First-principles data

GaSe (C2/m) by the study of doping limits (r²SCAN+rVV10, against HSE06's band edges) → p-type doping limit above the VBM -0.40 eV, CBM energy minus n-type Fermi-level pinning energy -0.09 eV, larger of the n-type and p-type doping limits -0.09 eV
rubidium dysprosium sulfide RbDyS2 (R-3m) by the study of doping limits (r²SCAN+rVV10, against HSE06's band edges) → p-type doping limit above the VBM -0.16 eV, CBM energy minus n-type Fermi-level pinning energy -0.93 eV
indium aluminum arsenide In3AlAs4 (P-43m) by the study of doping limits (r²SCAN, against HSE06's band edges) → p-type doping limit above the VBM -0.36 eV, CBM energy minus n-type Fermi-level pinning energy -0.88 eV
magnesium aluminum telluride Mg5Al2Te8 (I-4m2) by the study of doping limits (r²SCAN+rVV10, against HSE06's band edges) → p-type doping limit above the VBM 0.73 eV, CBM energy minus n-type Fermi-level pinning energy 0.45 eV, lower of the n-type and p-type doping limits 0.45 eV